Calculated properties

beta-silicon nitride, O_i-O_i pair, total spin moment of 0 μB in the 0 charge state and 1 μB in the -1 charge state, with a metastable structure in the -1 charge state by HSE06 + one-dimensional multiphonon theory (remark: a lower electronic state was found; near or past the s-wave limit, so it only shows fast capture; depends on where the coupling is taken; such values missed their lab check badly, and real capture can be far faster) → σp(T = 300 K) for direct multiphonon capture of a hole at a defect of charge -1 1.8e-14 cm², σp(T = 150 K) for direct multiphonon capture of a hole at a defect of charge -1 2.4e-14 cm², σp(T = 450 K) for direct multiphonon capture of a hole at a defect of charge -1 1.9e-14 cm², nonradiative hole capture coefficient at 300 K, direct multiphonon emission, for a centre initially in charge state -1 2.1e-07 cm³/s, activation energy of the hole capture cross section near 300 K for charge state -1 0.00 eV
α-quartz silica (P3221, No. 154), Al_Si-As_Si pair, M_tot = 1 μ_B at q = -1, M_tot = 0 μ_B at q = -2 by HISS + one-dimensional multiphonon theory with HSE06 coupling (remark: one charge is never the lowest (negative U); the pair isn't bound at some charges; the repulsion is overstated; such values missed their lab check badly, and real capture can be far faster) → direct MPE electron capture cross section at 300 K (initial charge -1) 1.9e-19 cm²
c-indium oxide, N_O-V_In pair, 6-fold O-coordinated In site, mean distance 2.19 Å, total magnetic moment 0 μB for q = +2 and 1 μB for q = +1 by r²SCAN + one-dimensional multiphonon theory with HSE06 coupling (remark: it has rearranged away from the named sites; one charge is never the lowest (negative U); from an extrapolated curve; other routes probably dominate; such values missed their lab check badly, and real capture can be far faster) → direct MPE electron capture cross section at 300 K (initial charge +2) 1.3e-18 cm²
BN (F-43m), Fe on B's site, net spin 4 μB at charge +1 and 5 μB at charge 0, in a metastable form at charge +1 by HISS + one-dimensional multiphonon theory with HSE06 coupling (remark: a lower electronic state was found; from an extrapolated curve; such values missed their lab check badly, and real capture can be far faster) → σp(T = 300 K) for direct multiphonon capture of a hole at a defect of charge 0 1.1e-14 cm²
diamond-cubic Ge (Fd-3m), B on Ge's site next to a vacancy of Ge, net spin 1 μB at charge 0 and 0 μB at charge -1 by HISS + one-dimensional multiphonon theory with HSE06 coupling (remark: the spin is unsure; a lower electronic state was found; the pair isn't bound at some charges; from an extrapolated curve; near or past the s-wave limit, so it only shows fast capture; such values missed their lab check badly, and real capture can be far faster) → σp(T = 300 K) for direct multiphonon capture of a hole at a defect of charge -1 7.3e-14 cm²
wurtzite GaN (P63mc), Mn on Ga's site next to Sn on Ga's site, net spin 4 μB at charge +1 and 5 μB at charge 0 by r²SCAN + one-dimensional multiphonon theory with HSE06 coupling (remark: from an extrapolated curve; such values missed their lab check badly, and real capture can be far faster) → σp(T = 300 K) for direct multiphonon capture of a hole at a defect of charge 0 1.6e-16 cm²
ZB indium phosphide, Pt_In, M_tot = 2 μ_B at q = +1, M_tot = 3 μ_B at q = 0 by DD-r²SCAN + one-dimensional multiphonon theory with HSE06 coupling (remark: the spin is unsure; from an extrapolated curve; such values missed their lab check badly, and real capture can be far faster) → σp(T = 300 K) for direct multiphonon capture of a hole at a defect of charge 0 1.8e-15 cm²
4H-silicon carbide, defect pair of an As dopant on a Si site and a vanadium dopant on a Si site, hk configuration on Si sites, total magnetic moment 1 μ_B for q = +1 and 2 μ_B for q = 0 by DD-r²SCAN + one-dimensional multiphonon theory with HSE06 coupling (remark: from an extrapolated curve; other routes probably dominate; such values missed their lab check badly, and real capture can be far faster) → σp(T = 300 K) for direct multiphonon capture of a hole at a defect of charge 0 2.1e-21 cm²
tetragonal SrTiO3 (I4/mcm), Pd on Ti's site, net spin 0 μB at charge 0 and 1 μB at charge -1 by HSE06 + one-dimensional multiphonon theory (remark: the carrier changes its orbital on the way; depends on the cell's size; may include a distortion of the host itself; from an extrapolated curve; such values missed their lab check badly, and real capture can be far faster) → direct MPE electron capture cross section at 300 K (initial charge 0) 1.4e-16 cm², direct MPE electron capture cross section at 150 K (initial charge 0) 2.2e-16 cm², direct MPE electron capture cross section at 450 K (initial charge 0) 1e-16 cm², electron trapping coefficient at 300 K via direct multiphonon emission, trap charge state 0 prior to capture 1.6e-09 cm³/s, activation energy of the electron capture cross-section near 300 K, charge state 0 -0.02 eV
o-hafnium oxide (Pca21, No. 29), C_O, 4-fold Hf-coordinated O site, mean distance 2.18 Å, total magnetic moment 1 μB for q = +3 and 0 μB for q = +2 by HSE06 + one-dimensional multiphonon theory (remark: it has rearranged away from the named sites; other routes probably dominate; such values missed their lab check badly, and real capture can be far faster) → direct MPE electron capture cross section at 300 K (initial charge +3) 2.1e-22 cm², direct MPE electron capture cross section at 150 K (initial charge +3) 1.5e-23 cm², direct MPE electron capture cross section at 450 K (initial charge +3) 3.8e-21 cm², electron trapping coefficient at 300 K via direct multiphonon emission, trap charge state +3 prior to capture 1.8e-15 cm³/s, activation energy of the electron capture cross-section near 300 K, charge state +3 0.16 eV
ZrSiO4 (I41/amd), vacancy of Zr, net spin 2 μB at charge +2 and 1 μB at charge +1 by HISS + one-dimensional multiphonon theory with HSE06 coupling (remark: a real capture probably passes through an excited state; depends on where the coupling is taken; such values missed their lab check badly, and real capture can be far faster) → σp(T = 300 K) for direct multiphonon capture of a hole at a defect of charge +1 3.2e-18 cm²
wurtzite AlN (P63mc), C on N's site next to a vacancy of Al, net spin 0 μB at charge 0 and 1 μB at charge -1, in a metastable form at charge -1 by HSE06 + one-dimensional multiphonon theory (remark: it has rearranged away from the named sites; one charge is never the lowest (negative U); the same atoms are lower as another defect; depends on where the coupling is taken; such values missed their lab check badly, and real capture can be far faster) → direct MPE electron capture cross section at 300 K (initial charge 0) 4.3e-16 cm², direct MPE electron capture cross section at 150 K (initial charge 0) 5.3e-16 cm², direct MPE electron capture cross section at 450 K (initial charge 0) 4.4e-16 cm², electron trapping coefficient at 300 K via direct multiphonon emission, trap charge state 0 prior to capture 9.1e-09 cm³/s, activation energy of the electron capture cross-section near 300 K, charge state 0 0.00 eV
HfSiO4 (I41/amd), Si on Hf's site, net spin 1 μB at charge -1 and 0 μB at charge -2 by DD-r²SCAN + one-dimensional multiphonon theory with HSE06 coupling (remark: the repulsion is overstated; such values missed their lab check badly, and real capture can be far faster) → direct MPE electron capture cross section at 300 K (initial charge -1) 3.1e-20 cm²
HfZrO4 (HZO) (Pc, No. 7), Ta_Hf-H_i pair, M_tot = 0 μ_B at q = -2, M_tot = 1 μ_B at q = -3 by HISS + one-dimensional multiphonon theory with HSE06 coupling (remark: such values missed their lab check badly, and real capture can be far faster) → direct MPE electron capture cross section at 300 K (initial charge -2) 1.6e-18 cm²
rock-salt magnesium oxide, Zr_Mg, M_tot = 1 μ_B at q = +1, M_tot = 2 μ_B at q = 0 by r²SCAN + one-dimensional multiphonon theory with HSE06 coupling (remark: from an extrapolated curve; other routes probably dominate; such values missed their lab check badly, and real capture can be far faster) → direct MPE electron capture cross section at 300 K (initial charge +1) 2.2e-19 cm²
alpha-Al2O3 (R-3c), La on Al's site, net spin 1 μB at charge +1 and 0 μB at charge 0 by HISS + one-dimensional multiphonon theory with HSE06 coupling (remark: the carrier changes its orbital on the way; from an extrapolated curve; near or past the s-wave limit, so it only shows fast capture; such values missed their lab check badly, and real capture can be far faster) → σp(T = 300 K) for direct multiphonon capture of a hole at a defect of charge 0 4.2e-14 cm²
B4 zinc oxide, Cu_Zn-V_Zn pair, total spin moment of 2 μB in the -1 charge state and 1 μB in the -2 charge state, with a metastable structure in the -1 charge state by DD-r²SCAN + one-dimensional multiphonon theory with HSE06 coupling (remark: the carrier changes its orbital on the way; other routes probably dominate; such values missed their lab check badly, and real capture can be far faster) → direct MPE electron capture cross section at 300 K (initial charge -1) 1.3e-22 cm²
beta-gallium oxide, K_Ga, 6-fold O-coordinated Ga site, mean distance 2.00 Å, total magnetic moment 1 μB for q = +1 and 0 μB for q = 0 by r²SCAN + one-dimensional multiphonon theory with HSE06 coupling (remark: the same atoms are lower as another defect; the host also self-traps holes; from an extrapolated curve; such values missed their lab check badly, and real capture can be far faster) → σp(T = 300 K) for direct multiphonon capture of a hole at a defect of charge 0 8.1e-16 cm²
alpha-quartz germanium dioxide, H_i, M_tot = 1 μ_B at q = 0, M_tot = 0 μ_B at q = -1 by r²SCAN + one-dimensional multiphonon theory with HSE06 coupling (remark: one charge is never the lowest (negative U); one vibration describes it poorly; such values missed their lab check badly, and real capture can be far faster) → direct MPE electron capture cross section at 300 K (initial charge 0) 1.2e-17 cm²
monoclinic InGaZnO4 (IGZO) (P2/m, No. 10), N_O-Sn_In pair, ordered cation arrangement, In site coordinated by 6 O (mean bond 2.19 Å), O site coordinated by 1 Ga + 3 In (mean bond 2.15 Å), magnetization 1 μB in the +1 charge state and 0 μB in the 0 charge state by DD-r²SCAN + one-dimensional multiphonon theory with HSE06 coupling (remark: the pair isn't bound at some charges; other routes probably dominate; such values missed their lab check badly, and real capture can be far faster) → direct MPE electron capture cross section at 300 K (initial charge +1) 3.8e-21 cm²
CuAu-I ordered InGaAs2, As_Ga, M_tot = 1 μ_B at q = +1, M_tot = 0 μ_B at q = 0 by DD-r²SCAN + one-dimensional multiphonon theory with HSE06 coupling (remark: other routes probably dominate; such values missed their lab check badly, and real capture can be far faster) → σp(T = 300 K) for direct multiphonon capture of a hole at a defect of charge 0 1.8e-21 cm²
ceria (CeO2) (Fm-3m, No. 225), Sc_Ce, M_tot = 1 μ_B at q = 0, M_tot = 0 μ_B at q = -1 by HSE06 + one-dimensional multiphonon theory (remark: from an extrapolated curve; near or past the s-wave limit, so it only shows fast capture; such values missed their lab check badly, and real capture can be far faster) → σp(T = 300 K) for direct multiphonon capture of a hole at a defect of charge -1 4.8e-14 cm², σp(T = 150 K) for direct multiphonon capture of a hole at a defect of charge -1 9e-14 cm², σp(T = 450 K) for direct multiphonon capture of a hole at a defect of charge -1 3.2e-14 cm², nonradiative hole capture coefficient at 300 K, direct multiphonon emission, for a centre initially in charge state -1 4.8e-07 cm³/s, activation energy of the hole capture cross section near 300 K for charge state -1 -0.02 eV
rhombohedral lanthanum aluminate, Mn_Al, M_tot = 3 μ_B at q = +1, M_tot = 4 μ_B at q = 0 by r²SCAN + one-dimensional multiphonon theory with HSE06 coupling (remark: a lower electronic state was found; from an extrapolated curve; other routes probably dominate; such values missed their lab check badly, and real capture can be far faster) → direct MPE electron capture cross section at 300 K (initial charge +1) 1.1e-17 cm²
zinc-blende cadmium telluride, Re_Cd, M_tot = 1 μ_B at q = +2, M_tot = 0 μ_B at q = +1 by HSE06 + one-dimensional multiphonon theory (remark: other routes probably dominate; such values missed their lab check badly, and real capture can be far faster) → σp(T = 300 K) for direct multiphonon capture of a hole at a defect of charge +1 8.6e-22 cm², σp(T = 150 K) for direct multiphonon capture of a hole at a defect of charge +1 2.3e-22 cm², σp(T = 450 K) for direct multiphonon capture of a hole at a defect of charge +1 1.4e-21 cm², nonradiative hole capture coefficient at 300 K, direct multiphonon emission, for a centre initially in charge state +1 1.1e-14 cm³/s, activation energy of the hole capture cross section near 300 K for charge state +1 0.04 eV
monoclinic ZrO2 (P21/c), Pb on Zr's site, net spin 0 μB at charge 0 and 1 μB at charge -1 by HSE06 + one-dimensional multiphonon theory (remark: one charge is never the lowest (negative U); such values missed their lab check badly, and real capture can be far faster) → direct MPE electron capture cross section at 300 K (initial charge 0) 3e-16 cm², direct MPE electron capture cross section at 150 K (initial charge 0) 2.5e-16 cm², direct MPE electron capture cross section at 450 K (initial charge 0) 4.7e-16 cm², electron trapping coefficient at 300 K via direct multiphonon emission, trap charge state 0 prior to capture 2e-09 cm³/s, activation energy of the electron capture cross-section near 300 K, charge state 0 0.02 eV
zinc-blende gallium arsenide (F-43m, No. 216), O_As-V_Ga pair, M_tot = 2 μ_B at q = 0, M_tot = 1 μ_B at q = -1 by r²SCAN + one-dimensional multiphonon theory with HSE06 coupling (remark: from an extrapolated curve; near or past the s-wave limit, so it only shows fast capture; such values missed their lab check badly, and real capture can be far faster) → σp(T = 300 K) for direct multiphonon capture of a hole at a defect of charge -1 1.3e-13 cm²
anatase TiO2 (I41/amd), Co on Ti's site, net spin 3 μB at charge 0 and 4 μB at charge -1, in a metastable form at charge 0 by r²SCAN + one-dimensional multiphonon theory with HSE06 coupling (remark: the same atoms are lower as another defect; a lower electronic state was found; the carrier changes its orbital on the way; the host also self-traps holes; from an extrapolated curve; such values missed their lab check badly, and real capture can be far faster) → σp(T = 300 K) for direct multiphonon capture of a hole at a defect of charge -1 1.4e-14 cm²
3C-gallium phosphide, vanadium dopant on a Ga site, M_tot = 2 μ_B at q = 0, M_tot = 3 μ_B at q = -1 by DD-r²SCAN + one-dimensional multiphonon theory with HSE06 coupling (remark: from an extrapolated curve; other routes probably dominate; such values missed their lab check badly, and real capture can be far faster) → direct MPE electron capture cross section at 300 K (initial charge 0) 2.6e-19 cm²
A-type lanthanum oxide, Sb_La, total spin moment of 0 μB in the +2 charge state and 1 μB in the +1 charge state, with a metastable structure in the +2 charge state by HSE06 + one-dimensional multiphonon theory (remark: one charge is never the lowest (negative U); from an extrapolated curve; other routes probably dominate; such values missed their lab check badly, and real capture can be far faster) → direct MPE electron capture cross section at 300 K (initial charge +2) 9e-20 cm², direct MPE electron capture cross section at 150 K (initial charge +2) 2.9e-21 cm², direct MPE electron capture cross section at 450 K (initial charge +2) 1e-18 cm², electron trapping coefficient at 300 K via direct multiphonon emission, trap charge state +2 prior to capture 1e-12 cm³/s, activation energy of the electron capture cross-section near 300 K, charge state +2 0.15 eV
rutile tin dioxide, Au_Sn, M_tot = 1 μ_B at q = 0, M_tot = 2 μ_B at q = -1 by r²SCAN + one-dimensional multiphonon theory with HSE06 coupling (remark: the spin is unsure; one charge would lose its carrier to a band; depends on where the coupling is taken; such values missed their lab check badly, and real capture can be far faster) → direct MPE electron capture cross section at 300 K (initial charge 0) 3.1e-20 cm²
ZnTe (F-43m), interstitial H, net spin 1 μB at charge 0 and 0 μB at charge -1 by r²SCAN + one-dimensional multiphonon theory with HSE06 coupling (remark: one charge is never the lowest (negative U); one vibration describes it poorly; the carrier changes its orbital on the way; from an extrapolated curve; other routes probably dominate; such values missed their lab check badly, and real capture can be far faster) → σp(T = 300 K) for direct multiphonon capture of a hole at a defect of charge -1 5.8e-18 cm²
zinc-blende ZnSe (F-43m), Ge on Zn's site, net spin 0 μB at charge +2 and 1 μB at charge +1 by DD-r²SCAN + one-dimensional multiphonon theory with HSE06 coupling (remark: other routes probably dominate; depends on where the coupling is taken; such values missed their lab check badly, and real capture can be far faster) → σp(T = 300 K) for direct multiphonon capture of a hole at a defect of charge +1 4.9e-23 cm²